Formula & Symmetry & Theory & Near-Fermi-level density of states (DOS, window half-width ≈ 0.2 eV) [states/eV per atom] \\
\hline
GaBiO2Te & I4mm, No. 107 & GGA-PBE & 0.212 \\